DFT results

* diamond cubic silicon (space group Fd-3m), arsenic at a substitutional site neighboring selenium at a substitutional site, charge 0, spin 1/2, about C3v symmetry, nucleus: Si with 4 Si at 2.35 to 2.36 Å, 3.86 Å from the atom with the most spin, mean of 3 alike: hybrid DFT (HSE06) (remark: probably depends on the cell's size) N↑ − N↓ in the atom's Voronoi cell 0.010 electrons, site-projected net spin of s character (PAW sphere) 0.002 electrons, Np↑ − Np↓ in the atom's PAW sphere 0.001 electrons
* hexagonal La2O3 (space group P-3m1), Hf on La's site next to a vacancy of La, charge -1, spin 1/2, about C1 symmetry, nucleus: La with 7 O at 2.36 to 2.86 Å, 2.86 Å from the atom with the most spin: PBEsol on HSE06 geometries (remark: this charge is never the stable one; not fully relaxed) N↑ − N↓ in the atom's Voronoi cell -0.007 electrons
* C (carbon) (space group Fd-3m), silver at a substitutional site, charge -2, spin 1/2, about Cs symmetry, nucleus: C with 4 C at 1.54 to 1.57 Å, 4.64 Å from the atom with the most spin: r2SCAN on HSE06 geometries N↑ − N↓ in the atom's Voronoi cell 0.010 electrons
* monoclinic ZrO2 (space group P21/c), F on O's site next to Ti on Zr's site, charge -1, spin 1, on the O site with 3 Zr at a mean 2.09 Å, about C1 symmetry, nucleus: Zr with 7 O at 2.09 to 2.27 Å, 3.28 Å from the atom with the most spin: hybrid DFT (HSE06) N↑ − N↓ in the atom's Voronoi cell 0.031 electrons, site-projected net spin of s character (PAW sphere) 0.003 electrons, d-orbital spin population in the atom's PAW sphere 0.021 electrons
* m-hafnium oxide, aluminum on the hafnium site neighboring niobium on the hafnium site, charge -1, spin 1/2, about C1 symmetry, nucleus: Nb with 7 O at 2.02 to 2.25 Å, part of the defect and with the most spin: PBEsol on HSE06 geometries N↑ − N↓ in the atom's Voronoi cell 0.665 electrons
* α-Al2O3 (space group R-3c), C on O's site next to Cl on O's site, charge 0, spin 1/2, about C1 symmetry, nucleus: C with 4 Al at 1.90 to 1.97 Å, part of the defect and with the most spin: r2SCAN on HSE06 geometries N↑ − N↓ in the atom's Voronoi cell 0.737 electrons
* α-germanium, phosphorus–vacancy pair, at the measured lattice, charge 0, spin 1/2, about Cs symmetry, nucleus: Ge with 4 Ge at 2.44 to 2.49 Å, 5.86 Å from the atom with the most spin, mean of 2 alike: PBEsol on HSE06 geometries (remark: probably depends on the cell's size; sensitive to the k-mesh) N↑ − N↓ in the atom's Voronoi cell 0.032 electrons
* rutile tin dioxide (space group P42/mnm), zinc on the tin site, charge -1, spin 1/2, about Cs symmetry, nucleus: Sn with 6 O at 2.01 to 2.08 Å, 4.69 Å from the atom with the most spin: DD-PBE0 on HSE06 geometries N↑ − N↓ in the atom's Voronoi cell 0.000 electrons
* β-silicon carbide, boron on the carbon site neighboring boron on the carbon site, 3C polytype, charge -1, spin 1/2, about C2v symmetry, nucleus: Si with 3 C at 1.89 to 1.91 Å and 1 B at 1.96 Å, 1.96 Å from the atom with the most spin, mean of 2 alike: DD-PBE0 on HSE06 geometries N↑ − N↓ in the atom's Voronoi cell 0.063 electrons
* wurtzite aluminum nitride, lithium on the aluminum site neighboring titanium on the aluminum site, charge +1, spin 1, about C1 symmetry, nucleus: Al with 4 N at 1.86 to 1.89 Å, 1.89 Å from the atom with the most spin: DD-PBE0 on HSE06 geometries (remark: the ground state is unsure) N↑ − N↓ in the atom's Voronoi cell -0.002 electrons
* zircon-type hafnium silicate, boron on the silicon site neighboring fluorine on the oxygen site, charge -1, spin 1/2, about Cs symmetry, nucleus: F with 2 Hf at 2.06 to 2.18 Å, part of the defect, 2.64 Å from the atom with the most spin: hybrid DFT (HSE06) (remark: this charge is never the stable one) N↑ − N↓ in the atom's Voronoi cell 0.001 electrons
* rutile germanium dioxide, yttrium on the germanium site, charge +1, spin 1, about C2v symmetry, nucleus: Y with 8 O at 2.04 to 2.85 Å, part of the defect, 2.32 Å from the atom with the most spin: hybrid DFT (HSE06) N↑ − N↓ in the atom's Voronoi cell -0.010 electrons, site-projected net spin of s character (PAW sphere) -0.002 electrons, Np↑ − Np↓ in the atom's PAW sphere -0.009 electrons, d-orbital spin population in the atom's PAW sphere -0.012 electrons
* tetragonal SrTiO3 (space group I4/mcm), Cr on Ti's site, charge -1, spin 3/2, about C1 symmetry, nucleus: Cr with 6 O at 1.97 to 1.99 Å, part of the defect and with the most spin: PBEsol on HSE06 geometries (remark: some of the distortion may be the host's own; its structure isn't quite that of the measured centre) N↑ − N↓ in the atom's Voronoi cell 2.492 electrons
* C-type yttrium oxide, fluorine on the oxygen site neighboring an oxygen vacancy defect, charge 0, spin 1/2, about C1 symmetry, nucleus: Y with 6 O at 2.24 to 2.36 Å, 3.76 Å from the atom with the most spin: r2SCAN on HSE06 geometries N↑ − N↓ in the atom's Voronoi cell 0.094 electrons
* zinc-blende GaP (space group F-43m), Si on Ga's site next to a vacancy of P, charge -1, spin 1/2, about C1 symmetry, nucleus: Ga with 3 P at 2.40 to 2.55 Å and 1 Ga at 2.69 Å, 3.45 Å from the atom with the most spin: DD-PBE0 on HSE06 geometries (remark: a lower, rearranged state exists) N↑ − N↓ in the atom's Voronoi cell 0.047 electrons
* hexagonal gallium nitride, platinum on the gallium site, charge -1, spin 1, about C3v symmetry, nucleus: Pt with 4 N at 2.09 to 2.18 Å, part of the defect and with the most spin: DD-PBE0 on HSE06 geometries N↑ − N↓ in the atom's Voronoi cell 1.138 electrons
* anatase (titanium dioxide), cobalt on the titanium site, charge 0, spin 1/2, about C2v symmetry, nucleus: Ti with 6 O at 1.92 to 2.00 Å, 3.03 Å from the atom with the most spin, mean of 2 alike: PBEsol on HSE06 geometries (remark: a lower, rearranged state exists) N↑ − N↓ in the atom's Voronoi cell 0.001 electrons
* HfZrO4 (HZO) (space group Pc), silicon on the hafnium site neighboring hydrogen at an interstitial site, polar orthorhombic phase, Hf and Zr in alternate (001) planes, charge 0, spin 1/2, about C1 symmetry, nucleus: Si with 3 O at 1.64 to 1.66 Å, part of the defect and with the most spin: PBEsol on HSE06 geometries (remark: this charge is never the stable one) N↑ − N↓ in the atom's Voronoi cell 0.362 electrons
* zinc blende SiGe, tungsten on the silicon site, an ordered alloy, charge 0, spin 1, about Td symmetry, nucleus: W with 4 Ge at 2.48 to 2.49 Å, part of the defect and with the most spin: r2SCAN on HSE06 geometries N↑ − N↓ in the atom's Voronoi cell 1.686 electrons